Computed values

crystal, space group, system, theory, remark, result
HfTa2VC3, No. 160, -2% biaxial strain in the (0001) plane, r2SCAN, -, electronic DOS in a window of about ±0.2 eV centered on the Fermi energy 0.650 states/eV per atom; ΔE vs. the undeformed cell 14.90 meV atom⁻¹; mean biaxial stress (tension positive) -10.41 GPa
YN2, No. 225, -, r2SCAN, -, electronic DOS in a window of about ±0.2 eV centered on the Fermi energy 1.159 states/eV per atom; mean carrier speed at the Fermi energy 3.765 10⁵ m/s
LaAu2Li2, No. 139, +0.8% biaxial strain in the (001) plane, PBEsol+D3(BJ), -, electronic DOS in a window of about ±0.2 eV centered on the Fermi energy 0.453 states/eV per atom; ΔE vs. the undeformed cell 0.662 meV atom⁻¹; mean biaxial stress (tension positive) 0.771 GPa
CaInSn, No. 194, at 0.5 GPa, r2SCAN, doubtful, electronic DOS in a window of about ±0.2 eV centered on the Fermi energy 0.311 states/eV per atom
PdPt2Al4, C2/m, -, r2SCAN, -, electronic DOS in a window of about ±0.2 eV centered on the Fermi energy 0.337 states/eV per atom
Mg2Hg2S3Te, No. 47, -, PBEsol, -, electronic DOS in a window of about ±0.2 eV centered on the Fermi energy 0.185 states/eV per atom
YCoGa5, P4/mmm, "+2.25% biaxial strain in the (001) plane, other dimensions held", PBEsol, -, electronic DOS in a window of about ±0.2 eV centered on the Fermi energy 0.295 states/eV per atom; ΔE vs. the undeformed cell 10.75 meV atom⁻¹; mean biaxial stress (tension positive) 4.665 GPa
Mo3Co4Sn2, P-3m1, +2.25% shear strain between [1-100] and [0001], SCAN+rVV10, -, electronic DOS in a window of about ±0.2 eV centered on the Fermi energy 0.497 states/eV per atom; spin polarisation in the vicinity of the Fermi level 34.93 %; maximum local spin moment 1.619 μB
PdPt, No. 65, -, optPBE-vdW, "doubtful: the cells may differ in a second way, such as a distortion that only some of them made, so their differences needn't come from the stated change", electronic DOS in a window of about ±0.2 eV centered on the Fermi energy 1.334 states/eV per atom
L11 PtCu, R-3m, -, PBEsol, -, electronic DOS in a window of about ±0.2 eV centered on the Fermi energy 0.429 states/eV per atom; mean carrier speed at the Fermi energy 7.370 10⁵ m/s
TiNbSi2As2, P4mm, -, rev-vdW-DF2, -, electronic DOS in a window of about ±0.2 eV centered on the Fermi energy 0.315 states/eV per atom
Ag2CoAl3, No. 156, -, WC, doubtful, electronic DOS in a window of about ±0.2 eV centered on the Fermi energy 0.545 states/eV per atom
WMoRuIr5, No. 25, -, HSEsol, -, electronic DOS in a window of about ±0.2 eV centered on the Fermi energy 0.389 states/eV per atom
TaPdTe4, Cm, "+1% biaxial strain in the (100) plane, other dimensions held", MGGAC, -, electronic DOS in a window of about ±0.2 eV centered on the Fermi energy 0.559 states/eV per atom
W2Co3PtNi2, No. 25, -1.5% uniaxial strain along [001], HSE06, -, "electronic DOS in a window of about ±0.2 eV centered on the Fermi energy 0.438 states/eV per atom; ΔE vs. the undeformed cell 2.147 meV atom⁻¹; σ (uniaxial, tension positive) -4.269 GPa"
LaCo2Ga, No. 194, -, BEEF-vdW, doubtful, electronic DOS in a window of about ±0.2 eV centered on the Fermi energy 1.183 states/eV per atom